1. Al(N(CH3)2)(CH3)2 on Al-terminated D0_23 ZrAl3(110): rev-vdW-DF2 (remark: some starts fell apart, so it may be short-lived) shortest bond from adsorbate Al to surface Al 2.60 Å, shortest bond from adsorbate Al to surface Zr 3.06 Å, shortest bond from adsorbate C to surface Al 2.21 Å, shortest bond from adsorbate N to surface Al 1.99 Å, longest Al-C bond length within the adsorbate 2.21 Å, Al-N bond length within the adsorbate 2.00 Å